Computed values

[vdW-DF2] GaEt3 adsorbed on bare Pt(111), molecularly adsorbed at 0.94 per nm² (remark: the same calculation in r2SCAN+rVV10 missed its lab check; at best metastable, as a reacted form is lower in r2SCAN+rVV10): adsorption energy (negative if bound) = -0.89 eV
[r2SCAN] Sc-doped wurtzite GaN (25% of cations replaced), dopants in full columns along [0001], zero stress, Ga₃₆Sc₁₂N₄₈ supercell, lowest-energy unconstrained polarization switching path found for 48 formula units (remark: not checked against measurements): switching barrier = 93.1 meV per formula unit
[HSE06 + Boltzmann transport with a constant mean free path] Sn₂Ni₂La (space group I4/mmm), at the r2SCAN equilibrium geometry (remark: the same calculation in r2SCAN missed its lab check): apparent carrier density from the size of the mean Hall coefficient at 295 K = 5.82 ×10²² cm⁻³, Hall mobility at 295 K per nm of mean free path = 0.850 cm²/(V s)
[PBEsol + Boltzmann transport with a constant mean free path] Cu₈Cs₃Se₆ (space group C2/m), structure optimized with r2SCAN, axes chosen so that a > c > b (remark: the same calculation in r2SCAN missed its lab check; the mean Hall coefficient's sign depends on the scattering that is assumed; so anisotropic that a polycrystal's value can lie far from the mean): ordinary weak-field Hall coefficient at 295 K (negative if electron-like) (averaged over directions) = 3.90 ×10⁻¹⁰ m³/C
[r2SCAN+rVV10//rev-vdW-DF2] reaction HiPr-amd* → iPr-amd* + H* on Al-terminated θ-CuAl2(001), HiPr-amd: N,N'-diisopropylacetamidine, iPr-amd: N,N'-diisopropylacetamidinate (remark: the same calculation in rev-vdW-DF2 missed its lab check): activation barrier from the adsorbed reactant = 1.23 eV, energy of the transition state relative to the gas-phase reactant = -0.77 eV
[scalar-relativistic CCSD(T)] free pair of neutral silicon and nickel atoms, ΔE = E_pair − ΣE_atom, lowest electronic state identified (remark: not checked against measurements; less sure, as one determinant describes the pair poorly): interaction energy (0.8 Å apart) = 150.7 eV
[r2SCAN] tungsten silicide (space group I4/mmm), silicon-site cobalt (remark: not checked against measurements; may not be converged with the cell's size; the lone guest isn't fully relaxed): solution energy (against bulk Co and bulk Si) = 1.73 eV
[DD-r2SCAN] diamond cubic elemental silicon (space group Fd3̄m), defect pair of a substitutional boron dopant and the vacancy, total magnetic moment 1 μB for q = 0 and 2 μB for q = -1 (remark: the spin is unsure; such values missed their lab check): relaxation energy (charge 0, from the geometry of charge -1) = 0.17 eV, Huang Rhys factor (charge 0, from the geometry of charge -1) = 13, effective phonon energy (charge 0, along the 0/-1 configuration coordinate) = 13 meV, relaxation energy (charge -1, from the geometry of charge 0) = 0.22 eV, Huang Rhys factor (charge -1, from the geometry of charge 0) = 15, effective phonon energy (charge -1, along the 0/-1 configuration coordinate) = 15 meV